First-principles data

| Formula | Case | Functional | Remark | E_B(Ge 3d5/2) (adsorbate-free surface E_vac = 0, calibrated to one experimental line) [eV] | Ge 3d5/2 binding energy shift relative to the substrate peak [eV] |
|---|---|---|---|---|---|
| clean Ge(100)-p(2×2) surface with asymmetric dimers | surface Ge atom (bonded to 3 Ge, and to Zr of the adsorbate; 0.4 Å below the adsorbate-free surface's top heavy atom; one of 2 alike) beside the adsorbed product of the step ZrCl4 → ZrCl3* + Cl*, coverage 0.78 per nm² | PBEsol ΔSCF on r²SCAN+rVV10 geometries | its lab check passed, but had no case like this; a 3p hole stands in for the 3d one; the product may have lower forms | 33.38 | -0.45 |